Calculations on Mg6CdZnO8 (P2/m) with GGA-PBEsol yield a mean electronic relative permittivity of 3.733 and a long-wavelength refractive index (mean over directions) of 1.932.
Calculations on monoclinic Be2I3Br (Cm, monoclinic) with r2SCAN+D3(BJ) yield a mean electronic relative permittivity of 3.409 and a long-wavelength refractive index (mean over directions) of 1.846.
With GGA-PBEsol, we obtain for tetragonal Hf2ZrSnO8 (I-42m, tetragonal) a mean electronic relative permittivity of 5.218, a long-wavelength refractive index (mean over directions) of 2.284 and a birefringence (extraordinary less ordinary index) of -0.095.
With GGA-PBEsol, we obtain for triclinic silicon dioxide (P1, triclinic) a mean electronic relative permittivity of 2.060 and a long-wavelength refractive index (mean over directions) of 1.435. When SiO2 (phase not stated) is measured, the electronic permittivity is 2.37. When SiO2 (α-cristobalite) is measured, the refractive index is 1.484 (single value).
Calculations on cubic Mg4SnPbO8 (F-43m, cubic) with GGA-PBE (remark: doubtful) yield a mean electronic relative permittivity of 4.913 and a long-wavelength refractive index (mean over directions) of 2.216.
With GGA-PBEsol, we obtain for rhombohedral YInAlGaO6 (R3, rhombohedral) a mean electronic relative permittivity of 4.403, a long-wavelength refractive index (mean over directions) of 2.098 and a birefringence (extraordinary less ordinary index) of -0.071.
Calculations on tetragonal CsKBr2 (P4/mmm, tetragonal) with GGA-PBE yield a mean electronic relative permittivity of 2.871, a long-wavelength refractive index (mean over directions) of 1.694 and a birefringence (extraordinary less ordinary index) of 0.004.
Calculations on SnGe2SiO8 (Imm2) with GGA-PBEsol yield a mean electronic relative permittivity of 4.247 and a long-wavelength refractive index (mean over directions) of 2.061.